rhombohedral Sc4AgAu2Zn (space group R-3m, #166) / r2SCAN / bare plasma frequency ωpl: 4.19 eV / root mean square (RMS) electron velocity on the Fermi surface: 4.61 ×10⁵ m/s / ρ0 × λ: 13.6 ×10⁻¹⁶ Ω m² / lowest free-carrier plasma energy: 4.04 eV / largest principal value of ωp: 4.26 eV / resistivity scaling figure of merit ρλ for the best axis: 13.2 ×10⁻¹⁶ Ω m²
tetragonal TiMnIr2 (space group P4/mmm, #123) / r2SCAN / bare plasma frequency ωpl: 4.00 eV / root mean square (RMS) electron velocity on the Fermi surface: 5.39 ×10⁵ m/s / ρ0 × λ: 17.5 ×10⁻¹⁶ Ω m² / lowest free-carrier plasma energy: 3.45 eV / largest principal value of ωp: 4.92 eV / resistivity scaling figure of merit ρλ for the best axis: 11.8 ×10⁻¹⁶ Ω m²
orthorhombic BiSb2Se4 (space group Cmcm, #63) / r2SCAN+rVV10 / bare plasma frequency ωpl: 3.14 eV / root mean square (RMS) electron velocity on the Fermi surface: 4.89 ×10⁵ m/s / ρ0 × λ: 26.3 ×10⁻¹⁶ Ω m² / lowest free-carrier plasma energy: 2.68 eV / largest principal value of ωp: 3.64 eV / resistivity scaling figure of merit ρλ for the best axis: 21.8 ×10⁻¹⁶ Ω m²
cubic Er4RhIn (space group F-43m, #216) / r2SCAN / bare plasma frequency ωpl: 1.10 eV / root mean square (RMS) electron velocity on the Fermi surface: 1.86 ×10⁵ m/s / ρ0 × λ: 81.6 ×10⁻¹⁶ Ω m²
rhombohedral Hf2BTe (space group R-3m, #166) / r2SCAN / bare plasma frequency ωpl: 4.21 eV / root mean square (RMS) electron velocity on the Fermi surface: 5.78 ×10⁵ m/s / ρ0 × λ: 16.4 ×10⁻¹⁶ Ω m² / lowest free-carrier plasma energy: 1.62 eV / largest principal value of ωp: 5.02 eV / resistivity scaling figure of merit ρλ for the best axis: 11.4 ×10⁻¹⁶ Ω m²
orthorhombic Ca2Pd5Zn5 (space group Pmmm, #47) / r2SCAN / bare plasma frequency ωpl: 4.80 eV / root mean square (RMS) electron velocity on the Fermi surface: 7.23 ×10⁵ m/s / ρ0 × λ: 16.6 ×10⁻¹⁶ Ω m² / lowest free-carrier plasma energy: 3.45 eV / largest principal value of ωp: 6.50 eV / resistivity scaling figure of merit ρλ for the best axis: 10.3 ×10⁻¹⁶ Ω m²
Fe4CoPtSi2 (space group P-4m2) / r2SCAN / bare plasma frequency ωpl: 5.12 eV / root mean square (RMS) electron velocity on the Fermi surface: 7.66 ×10⁵ m/s / ρ0 × λ: 15.0 ×10⁻¹⁶ Ω m² / lowest free-carrier plasma energy: 5.00 eV / largest principal value of ωp: 5.17 eV / resistivity scaling figure of merit ρλ for the best axis: 14.5 ×10⁻¹⁶ Ω m²
monoclinic YSc5 (space group Cm, #8) / r2SCAN / bare plasma frequency ωpl: 2.69 eV / root mean square (RMS) electron velocity on the Fermi surface: 2.94 ×10⁵ m/s / ρ0 × λ: 21.0 ×10⁻¹⁶ Ω m² / lowest free-carrier plasma energy: 2.41 eV / largest principal value of ωp: 3.04 eV / resistivity scaling figure of merit ρλ for the best axis: 16.5 ×10⁻¹⁶ Ω m²
orthorhombic Ca2RhIrGe4 (space group Amm2, #38) / r2SCAN / bare plasma frequency ωpl: 4.39 eV / root mean square (RMS) electron velocity on the Fermi surface: 5.93 ×10⁵ m/s / ρ0 × λ: 16.1 ×10⁻¹⁶ Ω m² / lowest free-carrier plasma energy: 3.54 eV / largest principal value of ωp: 5.43 eV / resistivity scaling figure of merit ρλ for the best axis: 11.1 ×10⁻¹⁶ Ω m²
SrYCu10 (space group Pmmm) / r2SCAN / bare plasma frequency ωpl: 5.20 eV / root mean square (RMS) electron velocity on the Fermi surface: 5.73 ×10⁵ m/s / ρ0 × λ: 11.9 ×10⁻¹⁶ Ω m² / lowest free-carrier plasma energy: 3.81 eV / largest principal value of ωp: 6.92 eV / resistivity scaling figure of merit ρλ for the best axis: 7.26 ×10⁻¹⁶ Ω m²
Ir2HfSn (space group P63/mmc) / r2SCAN / bare plasma frequency ωpl: 4.45 eV / root mean square (RMS) electron velocity on the Fermi surface: 4.67 ×10⁵ m/s / ρ0 × λ: 13.0 ×10⁻¹⁶ Ω m² / lowest free-carrier plasma energy: 3.61 eV / largest principal value of ωp: 4.81 eV / resistivity scaling figure of merit ρλ for the best axis: 11.6 ×10⁻¹⁶ Ω m²
hexagonal MgNi3Ga2 (space group P63/mmc, #194) / r2SCAN / bare plasma frequency ωpl: 5.37 eV / root mean square (RMS) electron velocity on the Fermi surface: 6.35 ×10⁵ m/s / ρ0 × λ: 11.1 ×10⁻¹⁶ Ω m² / lowest free-carrier plasma energy: 4.00 eV / largest principal value of ωp: 5.93 eV / resistivity scaling figure of merit ρλ for the best axis: 9.26 ×10⁻¹⁶ Ω m²
Pd2Au3 (space group Cmcm) / r2SCAN / bare plasma frequency ωpl: 5.09 eV / root mean square (RMS) electron velocity on the Fermi surface: 7.74 ×10⁵ m/s / ρ0 × λ: 15.9 ×10⁻¹⁶ Ω m² / lowest free-carrier plasma energy: 4.82 eV / largest principal value of ωp: 5.54 eV / resistivity scaling figure of merit ρλ for the best axis: 14.5 ×10⁻¹⁶ Ω m²
Gd3Ag3GeSi2 (space group P-62m) / r2SCAN / bare plasma frequency ωpl: 1.05 eV / root mean square (RMS) electron velocity on the Fermi surface: 3.00 ×10⁵ m/s / ρ0 × λ: 150 ×10⁻¹⁶ Ω m² / lowest free-carrier plasma energy: 0.78 eV / largest principal value of ωp: 1.44 eV / resistivity scaling figure of merit ρλ for the best axis: 94.1 ×10⁻¹⁶ Ω m²
cubic VCoRhGa (space group F-43m, #216) / r2SCAN / bare plasma frequency ωpl: 0.84 eV / root mean square (RMS) electron velocity on the Fermi surface: 1.69 ×10⁵ m/s / ρ0 × λ: 137 ×10⁻¹⁶ Ω m² / degree of spin polarization of the current: 100 %
cubic LiCo2Ge (space group Fm-3m, #225) / r2SCAN / bare plasma frequency ωpl: 4.55 eV / root mean square (RMS) electron velocity on the Fermi surface: 5.06 ×10⁵ m/s / ρ0 × λ: 12.3 ×10⁻¹⁶ Ω m²